Simulation summary

r2SCAN meta-GGA predicts that the (221) surface of Cs2CuGaCl6 in Fm-3m (remark: perhaps lowered by a distortion) has a surface formation energy of 0.14 J m-2.
r2SCAN meta-GGA predicts that the (120) facet of Zr₄Ru in I4/m, No. 87 has a surface formation energy of 1.77 J m-2.
r2SCAN meta-GGA gives Cr3BC in Cmcm an elastic shear modulus of 170 GPa and a Young's modulus of 402 GPa.
r2SCAN meta-GGA gives MnPd₄ in I4/m, No. 87 a net spin moment of 0.00 μB per atom.
r2SCAN meta-GGA gives NaAgCuAuS₂ in P2/m, No. 10 a mean atomic volume of 19.8 Å³ per atom.
HSE06+D3 gives NdPd3H4 in Imm2 (remark: 4f levels left out) a calculated E_gap of 0.00 eV.
r2SCAN meta-GGA gives Ag₂HfSiO₅ in P4/nmm, No. 129 a calculated E_gap of 1.74 eV.
HSE06, with r²SCAN's spin-orbit correction gives Zn₈Se₇S in F-43m, No. 216 (light: 520, lifetime: 1, gap: HSE06, bands: semilocal) a calculated band gap E_g in the photovoltaic cell of 2.28 eV.